Calculated properties

formula, symmetry, functional, result
FeCo2Ir2ZnGa2, #99, r2SCAN meta-GGA, density of electronic states g(E) within roughly 0.2 eV on either side of the Fermi level 0.362 states/eV per atom; spin polarization near E_F -23.23 %; highest spin magnetic moment among all atomic sites 3.119 μ_B
LaRuAuGa2, #129, WC, density of electronic states g(E) within roughly 0.2 eV on either side of the Fermi level 0.749 states/eV per atom